Task: estimate the r2SCAN + transition-state theory with r2SCAN vibrations result for Al vacancy in Pt2Al3 (P-3m1) (remark: this method missed its lab check on diffusion in compounds).
Answer: log₁₀ of the defect's own diffusivity parallel to c (cm²/s, not multiplied by defect concentration) at 300 °C -12.5

Q: What does r2SCAN + transition-state theory with r2SCAN vibrations give for a vacant Al site (Va(Al)) in AlAu (P21/m, No. 11) (unit cell angle β = 92°) (remark: this method missed its lab check on diffusion in compounds; the path runs obliquely to this direction)?
A: The decadic logarithm of the defect diffusivity in cm²/s at 300 °C, across (001) is -9.0.

Task: estimate the r2SCAN + transition-state theory with r2SCAN vibrations result for the lutetium adatom on the aluminum/lutetium-terminated (100) face of L1_2-ordered Al3Lu (without reconstruction, thermodynamically most stable termination) (remark: this method missed its lab check on pure metals' adatoms; the barrier is too low for transition-state theory; uses lower magnetic states in which it wasn't relaxed).
Answer: log10 D_defect (cm²/s) at 300 °C -4.7, log10(δD_s / cm³ s⁻¹) at 100 °C, stoichiometric crystal -50.4, log10(δD_s / cm³ s⁻¹) at 300 °C, stoichiometric crystal -36.2 and log10(δD_s / cm³ s⁻¹) at 400 °C, stoichiometric crystal -32.2

Task: estimate the PBEsol + transition-state theory with r2SCAN vibrations result for a vacant Zr site (Va(Zr)) in AlZr (Cmcm, No. 63) (remark: the same calculation in r2SCAN missed its lab check on diffusion in compounds; its lowest form is Al vacancy plus Al on Zr's site).
Answer: log10(D_defect,a / cm² s⁻¹) at 300 °C -17.0

Task: estimate the RPBE + transition-state theory with r2SCAN vibrations result for the Si vacancy on Hf/Si-terminated FeB-type HfSi(110) (ideal cut) (remark: the same calculation in r2SCAN missed its lab check on pure metals' adatoms; a lower path may exist; uses lower magnetic states in which it wasn't relaxed; another, rearranged cut of this plane is lower; this ideal face wouldn't be stable in equilibrium).
Answer: log10 of the single-defect diffusivity transverse to [001] in cm² s⁻¹ at 300 °C -21.6, log10 surface mass diffusivity δD [cm³/s], stoichiometric crystal, across [001], 100 °C -68.8, log10 surface mass diffusivity δD [cm³/s], stoichiometric crystal, across [001], 300 °C -47.5 and log10 surface mass diffusivity δD [cm³/s], stoichiometric crystal, across [001], 400 °C -41.6

Q: What does PBEsol + transition-state theory with r2SCAN vibrations give for the Cu adatom on Al/Cu-terminated C2/m CuAl(001) (ideal cut, lowest-energy termination, cell with β = 125°) (remark: the same calculation in r2SCAN missed its lab check on pure metals' adatoms)?
A: The log10 of the defect diffusion coefficient along [0-10] in cm²/s at 300 °C is -9.6, the log10(δD_s / cm³ s⁻¹) at 100 °C along [0-10], stoichiometric crystal is -32.4, the log10(δD_s / cm³ s⁻¹) at 300 °C along [0-10], stoichiometric crystal is -24.6 and the log10(δD_s / cm³ s⁻¹) at 400 °C along [0-10], stoichiometric crystal is -22.4.

Task: estimate the PBEsol + transition-state theory with r2SCAN vibrations result for a vacant Si site (Va(Si)) in Hf2Si (I4/mcm, No. 140) (remark: the same calculation in r2SCAN missed its lab check on diffusion in compounds).
Answer: log₁₀ of the defect's own diffusivity parallel to c (cm²/s, not multiplied by defect concentration) at 300 °C -15.8

Task: estimate the r2SCAN + transition-state theory with r2SCAN vibrations result for a vacant Sc site on the Sc/Si-terminated (001) facet of ScSi (structure type CrB) (ideal bulk termination) (remark: this method missed its lab check on pure metals' adatoms; a lower path may exist).
Answer: log10 of the defect diffusion coefficient along [100] in cm²/s at 300 °C -15.7, log10(δD_s / cm³ s⁻¹) at 100 °C along [100], stoichiometric crystal -46.3, log10(δD_s / cm³ s⁻¹) at 300 °C along [100], stoichiometric crystal -33.5 and log10(δD_s / cm³ s⁻¹) at 400 °C along [100], stoichiometric crystal -29.9

Task: estimate the r2SCAN + transition-state theory with r2SCAN vibrations result for the Ni adatom on CsCl-structured NiAl(211) with mixed Al–Ni termination (ideal bulk termination) (remark: this method missed its lab check on pure metals' adatoms; its lowest form is Ni on Al's site plus Al adatom; uses lower magnetic states in which it wasn't relaxed).
Answer: log10 of the defect diffusion coefficient along [01-1] in cm²/s at 300 °C -12.6, log10(δD_s / cm³ s⁻¹) at 100 °C along [01-1], stoichiometric crystal -33.6, log10(δD_s / cm³ s⁻¹) at 300 °C along [01-1], stoichiometric crystal -25.3 and log10(δD_s / cm³ s⁻¹) at 400 °C along [01-1], stoichiometric crystal -23.0

Q: What does r2SCAN + transition-state theory with r2SCAN vibrations give for the Zr adatom on Al-terminated D023 Al3Zr(112) (without reconstruction, thermodynamically most stable termination) (remark: this method missed its lab check on pure metals' adatoms; a lower path may exist; may include the magnetism of the slab's underside; uses lower magnetic states in which it wasn't relaxed)?
A: The log10 of the single-defect diffusivity transverse to [-110] in cm² s⁻¹ at 300 °C is -17.6, the log10 surface mass diffusivity δD [cm³/s], stoichiometric crystal, across [-110], 100 °C is -58.5, the log10 surface mass diffusivity δD [cm³/s], stoichiometric crystal, across [-110], 300 °C is -40.9 and the log10 surface mass diffusivity δD [cm³/s], stoichiometric crystal, across [-110], 400 °C is -36.0.

Q: What does PBEsol + transition-state theory with r2SCAN vibrations give for Al on Pd's site paired with one Pd vacancy in Pd2Al3 (P-3m1) (remark: the same calculation in r2SCAN missed its lab check on diffusion in compounds; a lower path may exist)?
A: The log₁₀ of the defect's own diffusivity parallel to c (cm²/s, not multiplied by defect concentration) at 300 °C is -23.6.

Q: What does RPBE + transition-state theory with r2SCAN vibrations give for a vacant Sc site (Va(Sc)) in ScAl3 (Pm-3m, No. 221) (remark: the same calculation in r2SCAN missed its lab check on diffusion in compounds; a lower path may exist)?
A: The log10(D_defect / cm² s⁻¹) at 300 °C is -27.3.

Q: What does PBEsol + transition-state theory with r2SCAN vibrations give for the Al atom adsorbed on the Al termination of CsCl-type RhAl(210) (without reconstruction, thermodynamically most stable termination) (remark: the same calculation in r2SCAN missed its lab check on pure metals' adatoms)?
A: The log10 of the single-defect diffusivity transverse to [001] in cm² s⁻¹ at 300 °C is -11.1, the log10 surface mass diffusivity δD [cm³/s], stoichiometric crystal, across [001], 100 °C is -41.7, the log10 surface mass diffusivity δD [cm³/s], stoichiometric crystal, across [001], 300 °C is -30.2 and the log10 surface mass diffusivity δD [cm³/s], stoichiometric crystal, across [001], 400 °C is -27.0.

Task: estimate the PBEsol + transition-state theory with r2SCAN vibrations result for a vacant Ir site on the Ir/Si-terminated (010) facet of IrSi (structure type MnP) (ideal bulk termination) (remark: the same calculation in r2SCAN missed its lab check on pure metals' adatoms; the perfect crystal would probably distort at 0 K; a lower path may exist; this ideal face wouldn't be stable in equilibrium; the crystal distorts easily, so it may depend on the cell).
Answer: log10 of the defect diffusion coefficient along [100] in cm²/s at 300 °C -13.4

Task: estimate the PBEsol + transition-state theory with r2SCAN vibrations result for a vacant Al site (Va(Al)) in Al2Cu (I4/mcm, No. 140) (remark: the same calculation in r2SCAN missed its lab check on diffusion in compounds).
Answer: log10 of the defect diffusivity in the basal plane in cm²/s at 300 °C -7.1

Q: What does RPBE + transition-state theory with r2SCAN vibrations give for V_Os-V_Al divacancy in AlOs (Pm-3m, No. 221) (remark: the same calculation in r2SCAN missed its lab check on diffusion in compounds; its lowest form is 2 × Os vacancy plus Os on Al's site; a lower path may exist; uses lower magnetic states in which it wasn't relaxed; an unusually large prefactor, for which the harmonic approximation is untested)?
A: The log10(D_defect / cm² s⁻¹) at 300 °C is -24.3.

Task: estimate the PBEsol + transition-state theory with r2SCAN vibrations result for the Ti adatom on Al-terminated Cmmm Al2Ti(001) (ideal surface, lowest-energy termination, a < b setting) (remark: the same calculation in r2SCAN missed its lab check on pure metals' adatoms; its lowest form is Ti on Al's site plus Al adatom; this ideal face wouldn't be stable in equilibrium).
Answer: log10 of the defect diffusion coefficient along [100] in cm²/s at 300 °C -11.3, log10(δD_s / cm³ s⁻¹) at 100 °C along [100], stoichiometric crystal -38.1, log10(δD_s / cm³ s⁻¹) at 300 °C along [100], stoichiometric crystal -28.0 and log10(δD_s / cm³ s⁻¹) at 400 °C along [100], stoichiometric crystal -25.2

Q: What does r2SCAN + transition-state theory with r2SCAN vibrations give for an isolated Al adatom on cubic L1_2 Al3Li(110) with mixed Al/Li termination (lowest-energy displacement pattern found for the top atoms in the termination's own unit cell) (remark: this method missed its lab check on pure metals' adatoms; its lowest form is Al on Li's site plus Li adatom; this form of the face wouldn't be stable in equilibrium)?
A: The log10 of the single-defect diffusivity transverse to [001] in cm² s⁻¹ at 300 °C is -6.2, the log10 surface mass diffusivity δD [cm³/s], stoichiometric crystal, across [001], 100 °C is -22.1, the log10 surface mass diffusivity δD [cm³/s], stoichiometric crystal, across [001], 300 °C is -17.5 and the log10 surface mass diffusivity δD [cm³/s], stoichiometric crystal, across [001], 400 °C is -16.2.

Task: estimate the RPBE + transition-state theory with r2SCAN vibrations result for V_Nb-V_Si divacancy in NbSi2 (P6222, No. 180) (remark: the same calculation in r2SCAN missed its lab check on diffusion in compounds; a lower path may exist).
Answer: log₁₀ of the defect's own diffusivity parallel to c (cm²/s, not multiplied by defect concentration) at 300 °C -22.0

Q: What does RPBE + transition-state theory with r2SCAN vibrations give for an isolated Pt adatom on I4/mmm-phase Pt2Si(110) with Si surface termination (without reconstruction, thermodynamically most stable termination) (remark: the same calculation in r2SCAN missed its lab check on pure metals' adatoms; the barrier is too low for transition-state theory)?
A: The log10 of the defect diffusion coefficient along [-110] in cm²/s at 300 °C is -4.0, the log10(δD_s / cm³ s⁻¹) at 100 °C along [-110], stoichiometric crystal is -18.9, the log10(δD_s / cm³ s⁻¹) at 300 °C along [-110], stoichiometric crystal is -16.0 and the log10(δD_s / cm³ s⁻¹) at 400 °C along [-110], stoichiometric crystal is -15.2.

Task: estimate the RPBE + transition-state theory with r2SCAN vibrations result for Ti_Al–V_Al defect complex in TiAl3 (I4/mmm, No. 139) (Al3Ti-type structure) (remark: the same calculation in r2SCAN missed its lab check on diffusion in compounds; its lowest form is Ti vacancy plus 2 × Ti on Al's site; uses lower magnetic states in which it wasn't relaxed).
Answer: log₁₀ of the defect's own diffusivity parallel to c (cm²/s, not multiplied by defect concentration) at 300 °C -16.9

Q: What does r2SCAN + transition-state theory with r2SCAN vibrations give for the Si self-interstitial (Si(i)) in TaSi2 (P6222, No. 180) (remark: this method missed its lab check on diffusion in compounds)?
A: The log10 of the defect diffusivity in the basal plane in cm²/s at 300 °C is -6.6.

Q: What does RPBE + transition-state theory with r2SCAN vibrations give for an adsorbed Rh atom on Rh/Si-terminated RhSi(101) (MnP structure) (lowest-energy displacement pattern found for the top atoms in the termination's own unit cell) (remark: the same calculation in r2SCAN missed its lab check on pure metals' adatoms)?
A: The log10 of the single-defect diffusivity transverse to [010] in cm² s⁻¹ at 300 °C is -13.4, the log10 surface mass diffusivity δD [cm³/s], stoichiometric crystal, across [010], 100 °C is -40.8, the log10 surface mass diffusivity δD [cm³/s], stoichiometric crystal, across [010], 300 °C is -29.7 and the log10 surface mass diffusivity δD [cm³/s], stoichiometric crystal, across [010], 400 °C is -26.6.

Task: estimate the RPBE + transition-state theory with r2SCAN vibrations result for the zirconium adatom on the aluminum/zirconium-terminated (100) face of L1_2-ordered Zr3Al (lowest-energy displacement pattern found for the top atoms in the termination's own unit cell) (remark: the same calculation in r2SCAN missed its lab check on pure metals' adatoms; its lowest form is Zr on Al's site plus Al adatom).
Answer: log10 D_defect (cm²/s) at 300 °C -12.0, log10(δD_s / cm³ s⁻¹) at 100 °C, stoichiometric crystal -40.2, log10(δD_s / cm³ s⁻¹) at 300 °C, stoichiometric crystal -29.3 and log10(δD_s / cm³ s⁻¹) at 400 °C, stoichiometric crystal -26.3

Q: What does PBEsol + transition-state theory with r2SCAN vibrations give for the Al self-interstitial (Al(i)) in AlHf (Cmcm, No. 63) (remark: the same calculation in r2SCAN missed its lab check on diffusion in compounds)?
A: The log10(D_defect,a / cm² s⁻¹) at 300 °C is -3.7.

Q: What does PBEsol + transition-state theory with r2SCAN vibrations give for the Al surface vacancy on CsCl-structured ScAl(100) with Al termination (without reconstruction, thermodynamically most stable termination) (remark: the same calculation in r2SCAN missed its lab check on pure metals' adatoms)?
A: The log10 D_defect (cm²/s) at 300 °C is -12.5, the log10(δD_s / cm³ s⁻¹) at 100 °C, stoichiometric crystal is -33.0, the log10(δD_s / cm³ s⁻¹) at 300 °C, stoichiometric crystal is -24.5 and the log10(δD_s / cm³ s⁻¹) at 400 °C, stoichiometric crystal is -22.1.

Q: What does PBEsol + transition-state theory with r2SCAN vibrations give for the Si adatom on Si/Ti-terminated C54 TiSi2(100) (ideal cut, with a the shortest axis and c the longest) (remark: the same calculation in r2SCAN missed its lab check on pure metals' adatoms; a lower path may exist; this ideal face wouldn't be stable in equilibrium; the path runs obliquely to this direction)?
A: The log10 of the single-defect diffusivity transverse to [0-11] in cm² s⁻¹ at 300 °C is -12.3.

Task: estimate the r2SCAN + transition-state theory with r2SCAN vibrations result for the Cu adatom on Al/Cu-terminated D513 Cu2Al3(10-10) (without reconstruction, thermodynamically most stable termination) (remark: this method missed its lab check on pure metals' adatoms; its lowest form is Cu on Al's site plus Al adatom; a lower form of the defect may exist; this ideal face wouldn't be stable in equilibrium).
Answer: log10 of the defect diffusion coefficient along [010] in cm²/s at 300 °C -10.4, log10(δD_s / cm³ s⁻¹) at 100 °C along [010], stoichiometric crystal -27.7, log10(δD_s / cm³ s⁻¹) at 300 °C along [010], stoichiometric crystal -21.4 and log10(δD_s / cm³ s⁻¹) at 400 °C along [010], stoichiometric crystal -19.7

Task: estimate the RPBE + transition-state theory with r2SCAN vibrations result for atomic silicon adsorbed on the Si-terminated (021) surface of ZrSi2 in the C49 structure (ideal bulk termination) (remark: the same calculation in r2SCAN missed its lab check on pure metals' adatoms; another, rearranged cut of this plane is lower; this ideal face wouldn't be stable in equilibrium).
Answer: log10 of the defect diffusion coefficient along [100] in cm²/s at 300 °C -4.0

Q: What does RPBE + transition-state theory with r2SCAN vibrations give for the Cu self-interstitial (Cu(i)) in AlCu3 (Pmmn, No. 59) (axes labelled so that a is shorter than b) (remark: the same calculation in r2SCAN missed its lab check on diffusion in compounds)?
A: The log₁₀ of the defect's own diffusivity parallel to c (cm²/s, not multiplied by defect concentration) at 300 °C is -3.0.

Task: estimate the RPBE + transition-state theory with r2SCAN vibrations result for the Hf adatom on Hf/Si-terminated C49 HfSi2(001) (ideal cut) (remark: the same calculation in r2SCAN missed its lab check on pure metals' adatoms; its lowest form is Hf on Si's site plus Si adatom; a lower path may exist; uses lower magnetic states in which it wasn't relaxed; this ideal face wouldn't be stable in equilibrium).
Answer: log10 of the defect diffusion coefficient along [100] in cm²/s at 300 °C -12.1, log10(δD_s / cm³ s⁻¹) at 100 °C along [100], stoichiometric crystal -50.8, log10(δD_s / cm³ s⁻¹) at 300 °C along [100], stoichiometric crystal -36.3 and log10(δD_s / cm³ s⁻¹) at 400 °C along [100], stoichiometric crystal -32.3

Task: estimate the r2SCAN + transition-state theory with r2SCAN vibrations result for Y_Al–V_Al defect complex in YAl3 (P63/mmc, No. 194) (remark: this method missed its lab check on diffusion in compounds).
Answer: log₁₀ of the defect's own diffusivity parallel to c (cm²/s, not multiplied by defect concentration) at 300 °C -15.3